Cd4ZnS5 (space group R3m)
functional: r2SCAN
remark: no self-trapped carrier was found
STH binding energy: 0.00 eV

rhombohedral Al4C3
functional: r2SCAN
remark: no self-trapped carrier was found
STH binding energy: 0.00 eV

Cd3TeS2 (space group Cmc2_1)
functional: r2SCAN
remark: no self-trapped carrier was found
STH binding energy: 0.00 eV

wurtzite MgTe (space group P6_3mc)
functional: r2SCAN+rVV10
remark: no self-trapped carrier was found
STH binding energy: 0.00 eV